Computed values

Q: What does r2SCAN give for Zr4TiAg in P4/mmm?
A: The ρ_calc is 6.793 g cm⁻³, the ⟨dNN⟩ is 3.040 angstrom, the unit-cell edge length a is 3.160 angstrom, the lattice parameter c is 12.74 angstrom and the Ag-site bond length averaged over the 12 nearest neighbours is 3.075 angstrom.

Task: estimate the r2SCAN result for CaCd₂ZnO₄ in Imma.
Answer: ρ_calc 6.611 g cm⁻³, ⟨dNN⟩ 2.251 angstrom, unit-cell edge length a 6.439 angstrom, cell parameter along the b axis 6.605 angstrom, lattice parameter c 9.313 angstrom and Ca-site bond length averaged over the 6 nearest neighbours 2.315 angstrom

Task: estimate the r2SCAN result for NbW₂Pd₃ in P4/mmm.
Answer: ρ_calc 14.01 g cm⁻³, ⟨dNN⟩ 2.737 angstrom, unit-cell edge length a 2.737 angstrom, lattice parameter c 12.34 angstrom and Pd-site bond length averaged over the 12 nearest neighbours 2.795 angstrom

Q: What does r2SCAN give for Ta₂Nb₃TiC₆ in P3m1?
A: The ρ_calc is 9.540 g cm⁻³, the ⟨dNN⟩ is 2.220 angstrom, the unit-cell edge length a is 3.150 angstrom, the lattice parameter c is 15.41 angstrom and the Ti-site bond length averaged over the 6 nearest neighbours is 2.203 angstrom.

Q: What does HSE06 give for Cs₄BaSr₃Bi₄ in I4̄2m?
A: The ρ_calc is 4.703 g cm⁻³, the ⟨dNN⟩ is 3.578 angstrom, the unit-cell edge length a is 8.307 angstrom, the lattice parameter c is 18.09 angstrom, the average nearest-neighbor distance around Sr (CN = 4) is 3.420 angstrom and the average nearest-neighbor distance around Ba (CN = 4) is 3.496 angstrom.

Task: estimate the r2SCAN result for HfNiCuIn in F-43m (-3% biaxial strain in the (001) plane).
Answer: ρ_calc 11.34 g cm⁻³, ⟨dNN⟩ 2.707 angstrom, minimum distance from Ni to its nearest neighbors 2.707 angstrom, first-shell Ni bond distance (max.) 2.707 angstrom and out-of-plane strain ε⊥ for the (001) orientation 4.287 %

Q: What does PBEsol give for carbon dioxide in P4₃2₁2?
A: The ρ_calc is 3.219 g cm⁻³, the ⟨dNN⟩ is 1.374 angstrom, the unit-cell edge length a is 4.029 angstrom, the lattice parameter c is 5.596 angstrom and the C-site bond length averaged over the 4 nearest neighbours is 1.396 angstrom.
When CO2 (solid, Pa-3) is measured, the density is 1.563 g/cm³ (dry ice).

Task: estimate the r2SCAN result for BaCu2P4 in I4/mmm.
Answer: ρ_calc 4.861 g cm⁻³, ⟨dNN⟩ 2.423 angstrom, unit-cell edge length a 6.620 angstrom, lattice parameter c 6.054 angstrom and Cu-site bond length averaged over the 4 nearest neighbours 2.297 angstrom

Q: What does r2SCAN give for Co₃PtN in Pm3̄m (-1% biaxial strain in the (001) plane)?
A: The ρ_calc is 11.91 g cm⁻³, the ⟨dNN⟩ is 2.038 angstrom, the minimum distance from Co to its nearest neighbors is 1.876 angstrom, the first-shell Co bond distance (max.) is 1.911 angstrom and the out-of-plane strain ε⊥ for the (001) orientation is 0.819 %.

Task: estimate the r2SCAN result for ZrTaNbSi₆ in P2.
Answer: ρ_calc 6.514 g cm⁻³, ⟨dNN⟩ 2.592 angstrom, unit-cell edge length a 4.841 angstrom, cell parameter along the b axis 6.671 angstrom, lattice parameter c 4.843 angstrom and β (conventional cell) 119.6 degrees

Task: estimate the PBEsol result for Mg₂ZrO₄ in Pbam.
Answer: ρ_calc 4.237 g cm⁻³, ⟨dNN⟩ 2.040 angstrom, unit-cell edge length a 5.161 angstrom, cell parameter along the b axis 9.958 angstrom, lattice parameter c 3.109 angstrom and Zr-site bond length averaged over the 6 nearest neighbours 2.092 angstrom

Q: What does rVV10 give for ZrSn₃Te₈ in P2/m?
A: The ρ_calc is 6.096 g cm⁻³, the ⟨dNN⟩ is 2.994 angstrom, the unit-cell edge length a is 6.017 angstrom, the cell parameter along the b axis is 8.748 angstrom, the lattice parameter c is 7.625 angstrom and the β (conventional cell) is 94.89 degrees.

Task: estimate the r2SCAN result for Nb₂Cu₃Ag in P6̄m2.
Answer: ρ_calc 9.262 g cm⁻³, ⟨dNN⟩ 2.537 angstrom, unit-cell edge length a 4.381 angstrom, lattice parameter c 5.225 angstrom, average nearest-neighbor distance around Cu (CN = 11) 2.715 angstrom and average nearest-neighbor distance around Ag (CN = 11) 2.725 angstrom

Task: estimate the r2SCAN result for MgZn₂Se₃ in P4̄m2.
Answer: ρ_calc 4.545 g cm⁻³, ⟨dNN⟩ 2.486 angstrom, unit-cell edge length a 4.063 angstrom, lattice parameter c 17.35 angstrom and Se-site bond length averaged over the 4 nearest neighbours 2.494 angstrom

Q: What does PBEsol give for SrCuSi in P6₃/mmc?
A: The ρ_calc is 4.511 g cm⁻³, the ⟨dNN⟩ is 2.658 angstrom, the unit-cell edge length a is 4.054 angstrom, the lattice parameter c is 9.271 angstrom and the Si-site bond length averaged over the 3 nearest neighbours is 2.341 angstrom.

Q: What does r2SCAN give for NiPd5 in P-62m (remark: doubtful: two programs disagree under PBEsol)?
A: The ρ_calc is 11.31 g cm⁻³, the ⟨dNN⟩ is 2.697 angstrom, the unit-cell edge length a is 4.698 angstrom and the Ni-site bond length averaged over the 12 nearest neighbours is 2.729 angstrom.

Q: What does r2SCAN give for HfZr₄VN₆ in P3m1 (remark: not the ground state; doubtful)?
A: The ρ_calc is 8.219 g cm⁻³, the ⟨dNN⟩ is 2.232 angstrom, the unit-cell edge length a is 3.200 angstrom, the lattice parameter c is 15.46 angstrom and the Zr-site bond length averaged over the 6 nearest neighbours is 2.277 angstrom.

Task: estimate the PBEsol result for LuZr3N4 in Pm-3m.
Answer: ρ_calc 8.729 g cm⁻³, ⟨dNN⟩ 2.289 angstrom, unit-cell edge length a 4.579 angstrom and Lu-site bond length averaged over the 6 nearest neighbours 2.289 angstrom

Task: estimate the r2SCAN result for Fe₃GaSb₂ in P6/mmm.
Answer: ρ_calc 7.527 g cm⁻³, ⟨dNN⟩ 2.645 angstrom, unit-cell edge length a 5.244 angstrom, lattice parameter c 4.454 angstrom and Sb-site bond length averaged over the 9 nearest neighbours 2.804 angstrom

Task: estimate the r2SCAN result for Y₂Zn₆Ga in P3̄m1.
Answer: ρ_calc 6.664 g cm⁻³, ⟨dNN⟩ 2.661 angstrom, unit-cell edge length a 5.621 angstrom, lattice parameter c 5.827 angstrom and Ga-site bond length averaged over the 6 nearest neighbours 2.634 angstrom

Task: estimate the r2SCAN result for zinc metagermanate in Amm2.
Answer: ρ_calc 4.329 g cm⁻³, ⟨dNN⟩ 1.801 angstrom, unit-cell edge length a 3.012 angstrom, cell parameter along the b axis 5.580 angstrom, lattice parameter c 8.490 angstrom and minimum nearest-neighbour distance for Zn 2.013 angstrom

Q: What does r2SCAN give for Ba2Al3InO8 in P3?
A: The ρ_calc is 4.466 g cm⁻³, the ⟨dNN⟩ is 1.925 angstrom, the unit-cell edge length a is 5.326 angstrom, the lattice parameter c is 9.059 angstrom, the average nearest-neighbor distance around Al (CN = 4) is 1.753 angstrom and the average nearest-neighbor distance around In (CN = 4) is 2.025 angstrom.

Q: What does r2SCAN give for CsKNa₂Te₂ in P4mm?
A: The ρ_calc is 3.434 g cm⁻³, the ⟨dNN⟩ is 3.356 angstrom, the unit-cell edge length a is 5.198 angstrom, the lattice parameter c is 8.466 angstrom and the Te-site bond length averaged over the 4 nearest neighbours is 3.144 angstrom.

Task: estimate the HSE06 result for K3Lu3Se4S2 in C2/m.
Answer: ρ_calc 5.148 g cm⁻³, ⟨dNN⟩ 2.894 angstrom, unit-cell edge length a 7.008 angstrom, cell parameter along the b axis 12.15 angstrom, lattice parameter c 7.743 angstrom and β (conventional cell) 90.12 degrees